First-principles data

| Formula | Space group | Case | Theory | Result |
|---|---|---|---|---|
| In2ZnPdIr2Ti2Hf | Amm2 | - | r2SCAN meta-GGA | near-Fermi-level density of states (DOS, window half-width ≈ 0.4 eV) 0.482 states/eV per atom; energy relative to the composition-weighted average of Ti3Ir2PdZnIn2 and Hf3Ir2PdZnIn2 in their Amm2 forms 9.467 meV per atom |
| Ru2Al3 | I4/mmm | - | LDA (VWN) | near-Fermi-level density of states (DOS, window half-width ≈ 0.4 eV) 0.342 states/eV per atom |
| La5Ca3Se8 | R-3m | neutral lanthanum-site vacancy (site 3 of 3), 32 atoms/cell | HSE06 hybrid DFT | near-Fermi-level density of states (DOS, window half-width ≈ 0.4 eV) 0.292 states/eV per atom |
| In5N2PAs2 | Cm | neutral As vacancy (site 1 of 2), 30-atom cell | DFT (PBEsol) | near-Fermi-level density of states (DOS, window half-width ≈ 0.4 eV) 0.175 states/eV per atom |
| Zn2Co3FeTi6 | I4mm | - | DFT (PBEsol) | near-Fermi-level density of states (DOS, window half-width ≈ 0.4 eV) 0.961 states/eV per atom; spin polarization near the Fermi level 8.08 %; highest spin magnetic moment among all atomic sites 0.757 μB |
| Pt2PdSb2 | R-3m | silicon replacing antimony, 1 in every 14 substituted | HSE06 hybrid DFT | near-Fermi-level density of states (DOS, window half-width ≈ 0.4 eV) 0.307 states/eV per atom |
| CuGa4Al | I4/mcm | - | BEEF-vdW | near-Fermi-level density of states (DOS, window half-width ≈ 0.4 eV) 0.308 states/eV per atom |
| Mo2Ti2S7Te | P3m1 | - | HSE06+D3(BJ) | near-Fermi-level density of states (DOS, window half-width ≈ 0.4 eV) 0.214 states/eV per atom; spin polarization near the Fermi level 30.98 %; highest spin magnetic moment among all atomic sites 0.536 μB |
| TaNb2C3 | C2/m | neutral Nb vacancy (site 1 of 3), 36-atom cell | DFT (PBEsol) | near-Fermi-level density of states (DOS, window half-width ≈ 0.4 eV) 0.310 states/eV per atom |
| MgCrFe2B4 | Pmmm | C substituting for B (3-fold site), 1 in 16 | MS1 | near-Fermi-level density of states (DOS, window half-width ≈ 0.4 eV) 0.391 states/eV per atom; spin polarization near the Fermi level 6.58 %; total spin magnetic moment of the cell 16.98 μB; highest spin magnetic moment among all atomic sites 1.680 μB |
| CuRu3Ta2Ti2 | R3m | neutral titanium-site vacancy (next to 3 Cu and 5 Ru), 32 atoms/cell | r2SCAN meta-GGA | near-Fermi-level density of states (DOS, window half-width ≈ 0.4 eV) 0.478 states/eV per atom |
| AuPdPtMg | Pmmm | neutral palladium-on-platinum antisite, 32 atoms/cell | HSE06 hybrid DFT | near-Fermi-level density of states (DOS, window half-width ≈ 0.4 eV) 0.365 states/eV per atom |